DFT results

Within RPBE on rescaled r2SCAN geometries, the I_i defect in Al3Ni2 (space group P-3m1, #164) (other low-energy I position, neighbour shell 6 Al/4 Ni, with host Al/Ni displaced from ideal sites, 0.71 Å from the nearest ideal Al site) (remark: not checked against measurements; the lowest interstitial has a host atom off its site, which may take a high barrier to reach) is found to have a ZPE-uncorrected site energy measured from the r2SCAN-preferred iodine site (coordination of 6 Ni and 6 Al, host aluminum displaced off the lattice sites) of -0.02 eV.